First-principles data

L12 Ni3Fe (space group Pm-3m) | DFT (LDA) (remark: doubtful: it includes the strain energy of another functional's geometry) | relative energy vs. the R-3m polymorph -64.08 meV/atom
Pb2SSe (space group P4/mmm) | DFT-PBE | relative energy vs. the R-3m polymorph 11.46 meV/atom